First-principles data

Crystal  Case  Theory  Remark  Segregation energy relative to a substitutional site in bulk Rh (negative = favorable segregation) [eV]
Ta at the Σ5 (210)[001] symmetric tilt grain boundary in fcc Rh  substituting for Rh 1.8 Å from the boundary plane, one solute atom per 0.81 nm²  DFT-r2SCAN  this method missed its lab check  -0.04